Simulation summary

| compound | symmetry | case | theory | remark | result |
|---|---|---|---|---|---|
| θ-Al2O3 | C2/m | Mg on Al's site next to N on O's site, charge +1, spin 1/2, on the O site with 3 Al at a mean 1.83 Å and the Al site with 6 O at a mean 1.93 Å, about C1 symmetry, nucleus: Mg with 5 O at 1.94 to 2.08 Å, part of the defect, 2.75 Å from the atom with the most spin | DD-PBE0 on HSE06 geometries | - | quadrupole coupling eQVzz/h of ²⁵Mg 15.4 MHz; net spin on the atom (in its Voronoi cell) 0.009 electrons |
| TiN/o-Hf0.5Zr0.5O2/TiN stack in short circuit ((001)-oriented Pca2_1 film, Ti-terminated (111) electrodes) | - | monodomain ordered-alloy film 8 cation layers thick, rock-salt TiN strained into registry with it, atomically sharp interfaces, cubic fluorite taken as zero polarization, N added to the top interface at 1/2 per outermost cation, P_down state (away from the top electrode) | RPBE on r2SCAN+rVV10 geometries | not checked against measurements; the film became distorted at an interface | out-of-plane electric field in the film (negative if it opposes the polarization) -4.5 MV/cm |
| gas-phase ion-pair formation e⁻ + VCl3(NEt2) → VCl2(NEt2)⁺ + Cl⁻ + e⁻ | - | - | ωB97M-V//ωB97X-D3(BJ) | not checked against measurements | thermochemical threshold energy at 0 K 7.56 eV |
| amorphous In2O3 | - | O atom (bonded to 4 In; 2.81 Å from the defect) at an O vacancy (charge +2; the missing O was bonded to 3 In; nearest metals In at 2.1 Å, In at 2.2 Å, In at 2.5 Å, In at 3.4 Å and In at 3.8 Å) | DFT (r2SCAN) | such values missed their lab check; a learned potential made the glass | quadrupole coupling C_Q of ¹⁷O 2.31 MHz; field-gradient asymmetry η 0.06 |
| a-As2Se3 | - | reaction Se-Se + HF → Se-F + H-Se of one molecule with one Se-Se bond, at one 2.35 Å bond picked for a low transition state, for a low product and as typical, with the attacked Se bonded to 1 Se and 1 As, and the leaving Se to 1 Se and 1 As at an angle of 101° to the bond | r2SCAN on r2SCAN+rVV10 geometries | not checked against measurements; a learned potential made the glass | energy of the molecule beside the bond before it reacts (relative to the free gas and the empty glass) -0.16 eV |
| beta-gallium sesquioxide | C2/m | cadmium-for-gallium substitution, charge +1, spin 1, on the Ga site with 6 O at a mean 2.00 Å, about Cs symmetry, nucleus: Cd with 6 O at 2.06 to 2.20 Å, part of the defect, 2.17 Å from the atom with the most spin | r2SCAN on HSE06 geometries | the isotropic part lacks core polarization | isotropic ¹¹¹Cd hyperfine coupling a 350 MHz; axial ¹¹¹Cd hyperfine coupling b (A∥ = a + 2b) 8.96 MHz |
| Cu substituting for Ru at the Σ7 (321)[-111] symmetric tilt grain boundary in CsCl-type RuAl | - | 1.0 solute atoms per nm² | r2SCAN + Landauer transport | this method missed its lab check on pure metals' clean boundaries; may not be converged | specific resistance added to the clean boundary's -0.15 fΩ m²; specific resistance 0.970 fΩ m²; mean electron reflection probability 57.0 %; Landauer conductance per area 0.5878 ×10¹⁵ S/m² |
| clean Pt(111) | - | surface Pt atom (bonded to H and 9 Pt; level with the adsorbate-free surface's top heavy atom; one of 2 alike) beside reacted SiH(NMe2)3 (split into C6H18N3Si (on Pt) and H (on Pt)), coverage 0.94 × 10¹⁴ cm⁻² | r2SCAN ΔSCF on r2SCAN+rVV10 geometries | its lab check passed, but had no case like this; other products may be lower | core-level Pt 4f7/2 binding energy (from the Fermi level, calibrated to one measured line) 70.90 eV; core-level Pt 4f7/2 binding-energy shift (relative to the substrate's own line) -0.16 eV; initial-state part of the Pt 4f7/2 shift (relative to the substrate's own line) -0.38 eV; final-state (screening) part of the Pt 4f7/2 shift (relative to the substrate's own line) 0.22 eV |
| interstitial H near the interface of HfO2 on Ga-terminated GaAs(001) | - | 0.1 Å into the GaAs from interface 2, the lower cation-terminated (001) face of GaAs against HfO2, bonded to 1 O at charge +1, bonded to 1 Ga + 1 Hf at charge -1, Fermi level at the VBM of GaAs, against H2 molecules | DFT (r2SCAN) | one site in one model; the H stays a proton, with its electrons on the stack's own atoms; not checked against measurements | formation energy (charge 0) 0.93 eV |
| OH⁻-mediated Si–O bond breaking with N(CH3)4⁺ participation in the SiO2 model compound Si(OSiH3)(OH)F-OSiH3 in water | - | extra explicit H2O: 3, etchant: 1 mol/L, preassociated, mechanism: associative | ωB97M-V/SMD//B3LYP-D4 | this method missed its lab check | gas-phase electronic part of the Gibbs energy barrier at 25 °C 29.6 kJ/mol; continuum solvation part of the Gibbs energy barrier at 25 °C 17.6 kJ/mol; zero-point part of the Gibbs energy barrier at 25 °C 0.9 kJ/mol; thermal enthalpy part of the Gibbs energy barrier at 25 °C -8.0 kJ/mol; entropic (-TΔS) part of the Gibbs energy barrier at 25 °C 18.8 kJ/mol |
| Ge(100)-(2×1)-H with singly H-terminated dimer atoms | - | reaction Ge-H* + WF6 → Ge-F* + WHF5 (ligand's swap with surface hydrogen), periodic surface cell, 1.28 nm² | transition-state theory on RPBE//r2SCAN+rVV10 | not checked against measurements; a higher saddle may lie on the way | log10 of the rate of crossing the barrier in s⁻¹ (from the gas at 1 Torr, per free site, 100 °C) -19.6; log10 of the rate of crossing the barrier in s⁻¹ (from the gas at 1 Torr, per free site, 200 °C) -15.2; log10 of the rate of crossing the barrier in s⁻¹ (from the gas at 1 Torr, per free site, 300 °C) -12.3; log10 of the rate of crossing the barrier in s⁻¹ (from the gas at 1 Torr, per free site, 400 °C) -10.2 |
| hafnium zirconate | Pc | aluminum-for-zirconium substitution paired with a tantalum-for-hafnium substitution, polar orthorhombic phase, Hf and Zr in alternate (001) planes, charge +1, spin 1/2, about C1 symmetry, nucleus: O with 1 Al at 1.98 Å, 1 Zr at 2.04 Å and 1 Hf at 2.15 Å, 2.43 Å from the atom with the most spin | hybrid DFT (HSE06) | a lower, rearranged state exists | principal ¹⁷O hyperfine value (smallest in size) -3.81 MHz; principal ¹⁷O hyperfine value (middle in size) -4.26 MHz; principal ¹⁷O hyperfine value (largest in size) -64.9 MHz; core-polarization part of the isotropic ¹⁷O hyperfine coupling 17.1 MHz |
| SiO2(101) (α-cristobalite, 4.9 single silanols/nm²) | - | band of the C-H stretch of CH2 bonded to C and N (the 3rd highest in wavenumber of 3 such; 2 modes per cell) at the reacting site after the step O-H* + SiMe3(NC4H8) → O-SiMe2(NC4H8)* + CH4, supercell cross-section 1.6 nm² | DFT (PBEsol) | not checked against measurements; the product may have lower forms | infrared intensity (per cell, field normal to the surface) 30 km/mol |
| amorphous In-Ga oxide (In:Ga = 1:1) | - | O atom (bonded to 2 In and 1 Ga; to 2 In and 2 Ga without the defect; 2.75 Å from the defect) at an O vacancy holding one H (charge +1; as H on metal; the missing O was bonded to 3 In and 1 Ga; nearest metals In at 2.0 Å, In at 2.1 Å, Ga at 2.4 Å, In at 2.6 Å and In at 3.8 Å) | DFT (r2SCAN) | not checked against measurements; a learned potential made the glass; without the cell's charged background, about 0.2 eV higher per unit of positive charge; with the core hole its sign may differ | initial-state O 1s binding-energy shift (relative to its element's mean in the defect-free film) 0.26 eV; initial-state O 1s binding-energy shift (relative to the same atom without the defect) 0.11 eV |
| Pd in place of one Nb atom 2.2 Å below the Nb(110) surface | - | - | BEEF-vdW on rescaled rev-vdW-DF2 geometries | the same calculation in rev-vdW-DF2 missed its lab check on pure metals | substitution energy (Pd taken from solid Pd, Nb returned to solid Nb) -0.20 eV; segregation energy (from the like site 4.6 Å deep, negative if this site is favored) 0.54 eV |
| β-Si3N4(0001) terminated with 6.0 NH2 and 6.0 NH groups per nm² | - | reaction Cr(CO)6 → Cr(CO)5* + CO (neutral ligand's displacement), periodic surface cell, 1.50 nm² | transition-state theory on ωB97M-V//r2SCAN+rVV10 | not checked against measurements | log10 of the rate of crossing the barrier in s⁻¹ (from the gas at 1 Torr, per free site, 100 °C) -13.2; log10 of the rate of crossing the barrier in s⁻¹ (from the gas at 1 Torr, per free site, 200 °C) -10.1; log10 of the rate of crossing the barrier in s⁻¹ (from the gas at 1 Torr, per free site, 300 °C) -8.0; log10 of the rate of crossing the barrier in s⁻¹ (from the gas at 1 Torr, per free site, 400 °C) -6.5; log10 of the rate constant of crossing the barrier in s⁻¹ (from the adsorbed state, 100 °C) -7.1; log10 of the rate constant of crossing the barrier in s⁻¹ (from the adsorbed state, 200 °C) -2.9 |
| rhombohedral dibismuth tritelluride | R-3m | iridium-for-bismuth substitution, under the most favourable growth conditions for the dopant, Δμ_Ir = -0.38 eV and Δμ_Bi = -0.19 eV relative to the elemental phases | r2SCAN+rVV10 with HSE06 band edges | the defect may not keep this charge in a larger cell; not checked against measurements | formation energy with Fermi level at valence band top (charge +1) 1.38 eV |
| near-interface O vacancy in the nitrided SiO2/4H-SiC system on the polar (0001) and (000-1) faces | - | 5.6 Å into the amorphous SiO2 from interface 1, the Si face, (0001), of 4H-SiC against nitrided SiO2, total charge 0, reaction: Si-Si + HF → Si-F + H-Si | r2SCAN+rVV10 | one path at one site in one model; may include a change elsewhere in the stack; not checked against measurements | energy of the initial state relative to the neutral site alone and HF in the gas -0.54 eV; energy of the final state relative to the neutral site alone and HF in the gas -3.17 eV |
| aqueous cleavage of the Al-O bond of Al(OH)2(H2O)-OSi(OH)3 (a cluster model of a silicate of Al) by water (helped by NH3) | - | explicit solvation by 3 extra waters, 1 molar etchant, hydrolytic mechanism | ωB97M-V/C-PCM//B3LYP-D4 | this method missed its lab check; the metal has fewer neighbors than in many solids, so may react far more easily than its film; the metal may hold too few waters; ωB97M-V's barriers on metals are below measured ones; forms with a further bridge, which can be much lower, were left out | Gibbs energy barrier at 25 °C (largest rise from the reactants or any minimum reached first) 70.4 kJ/mol; log10 of the Eyring rate per bond in s⁻¹ (25 °C, 1 mol/L of etchant) 0.5 |
| Zn-Zr co-doped wurtzite AlN with 16.7% Zn and 16.7% Zr on the cation sites | - | uniform switching path through layered-hexagonal, (0001) film, ε_biax = -2%, one quasirandom Al32Zn8Zr8N48 cell | r2SCAN+rVV10 | not checked against measurements | switching barrier 445.3 meV per formula unit; energy of the reversed state relative to the start, with the dopants left in place -7.9 meV per formula unit; spontaneous polarization (half the charge switched along c) 130.3 μC/cm² |
| PtAl2 | Fm-3m | fluorite-type structure, in shear on (111) along [-1-12], other stresses relaxed | DFT (r2SCAN) | past the first instability in r2SCAN | lowest phonon frequency (over a small supercell's wavevectors without the translations, negative if imaginary, at 10.5% shear strain) -1.15 THz |
| Nb adatom on a free-standing InSe monolayer containing a single top-layer Se vacancy | - | - | r2SCAN+rVV10 | this method missed its lab check | binding energy (at its deepest site, against the free atom, positive if bound) 4.06 eV; energy relative to bulk Nb (at its deepest site) 2.70 eV; energy relative to an adatom on the pristine sheet (at its deepest site) -1.69 eV |
| amorphous indium gallium zinc oxide with an atomic ratio of In:Ga:Zn = 1:4:1 | - | Ga atom (bonded to 5 O; 3.11 Å from the defect) at interstitial H (charge +1; as a hydroxyl; nearest metals Ga at 2.5 Å, Ga at 2.6 Å, Ga at 2.6 Å, Ga at 3.1 Å and Ga at 3.2 Å) | LAK on r2SCAN geometries | such values missed their lab check; a learned potential made the glass; the sign means little, as η is near 1 | quadrupole coupling C_Q of ⁷¹Ga 10.7 MHz |
| tetragonal elemental tantalum | P4_2/mnm | interstitial boron diffusion | DFT (r2SCAN) | this method missed its lab check on diffusivities | migration barrier for diffusion in three dimensions (without zero-point energy) 1.10 eV; migration barrier for diffusion in three dimensions (with zero-point energy) 1.07 eV |
| low-k organosilicate glass (SiCOH) with a 1:3 CH3:Si ratio (Si30C10O55H30 supercell) | - | reaction Si-CH3 + H2S → Si-SH + CH4 of one molecule with one Si-CH3 bond, one bond chosen as representative, 1.83 Å long, coordination 3 O + 1 C at the attacked Si and 3 H + 1 Si at the leaving C, angles to the bond at that C 110°, 111°, 112° | r2SCAN+rVV10 | barely checked against measurements; the glass is a bond-switching model; probably about 0.2 eV too low, to judge by coupled cluster on molecules | transition-state energy (relative to the free gas and the empty glass) 2.30 eV; activation barrier (from the molecule's lowest state beside the bond) 2.72 eV |
| hydroxylated anatase TiO2(001) at a terminal OH coverage of 4.7 nm⁻² | - | surface O atom (bonded to H and Ti, and to Al of the adsorbate; donating an H bond to O; level with the adsorbate-free surface's top heavy atom) beside the adsorbed product of the step O-H* + AlCl3 → O-AlCl2* + HCl, coverage 0.78 × 10¹⁴ cm⁻² | r2SCAN ΔSCF on r2SCAN+rVV10 geometries | its lab check passed, but had no case like this; the real surface's full reconstruction is left out; the product may have lower forms | core-level O 1s binding energy (from the vacuum level of the adsorbate-free surface, calibrated to one measured line) 537.80 eV; core-level O 1s binding-energy shift (relative to the substrate's own line) 2.14 eV; initial-state part of the O 1s shift (relative to the substrate's own line) 0.59 eV; final-state (screening) part of the O 1s shift (relative to the substrate's own line) 1.55 eV |
| tetragonal moly disilicide | I4/mmm | rhodium diffusion by exchange with a vacancy, substituting for Mo, as a complex with a vacant Mo site | RPBE on r2SCAN geometries | not checked against measurements; may not be converged with the cell's size | solute-vacancy binding energy (positive if they attract) 0.18 eV |
| tetragonal hafnium(IV) silicate | I4_1/amd | yttrium-for-hafnium substitution, M_tot = 1 μ_B at q = 0, M_tot = 0 μ_B at q = -1 | DD-r2SCAN | such values missed their lab check | vertical emission energy if radiative (electron capture at charge 0) 5.83 eV; vertical photoionization energy (electron release from charge -1) 8.44 eV; vertical emission energy if radiative (hole capture at charge -1) 0.15 eV; vertical photoionization energy (hole release from charge 0) 2.76 eV |
| dissociation of adsorbed HCOOH into adsorbed HCOO and H on Mo(110) at an EtCp precoverage of 2.3 nm⁻² | - | cell cross-section 1.75 nm^2 | harmonic transition-state theory on rev-vdW-DF2 | this method missed its lab check on clean surfaces' barriers; any barrier to entering the layer is left out | log10 of the reaction probability per collision from the gas (300 °C, if the layer doesn't block it) 0.0 |
| a-InGaZnO4 (cooling rate 270 K/ps) | - | O atom (bonded to 2 Ga and 1 Zn; 2.33 Å from the defect) at an O vacancy (charge +2; the missing O was bonded to 1 In and 2 Ga; nearest metals Ga at 2.0 Å, In at 2.1 Å, In at 2.8 Å, Ga at 3.0 Å and Ga at 3.1 Å) | DFT (r2SCAN) | such values missed their lab check; a learned potential made the glass | quadrupole coupling C_Q of ¹⁷O 5.67 MHz; field-gradient asymmetry η 0.88 |
| clean C54-TiSi2(001) | - | surface Si atom (bonded to 4 Ti and 3 Si, and to Sn of the adsorbate; level with the adsorbate-free surface's top heavy atom) beside intact adsorbed Sn(NMe2)4, coverage 0.64 × 10¹⁴ cm⁻² | r2SCAN on r2SCAN+rVV10 geometries | the thin slab distorts; the surface is metastable, as it has a lower form; partly dissociated, with a bond stretched by over 18%; at best metastable, as a reacted form is lower | Bader charge of Si (ground state) -0.61 e; Bader charge of Si (with the core hole, counting its charge) -1.09 e |
| o-hafnium(IV) oxide | Pca2_1 | scandium-for-hafnium substitution paired with a silicon-for-hafnium substitution, charge -2, spin 1/2, about C1 symmetry, nucleus: O with 1 Si at 1.69 Å, 1 Sc at 2.13 Å and 1 Hf at 2.17 Å, 1.69 Å from the atom with the most spin | DD-PBE0 on HSE06 geometries | the electron may be partly the host's own; the sign means little, as η is near 1 | quadrupole coupling eQVzz/h of ¹⁷O -3.03 MHz |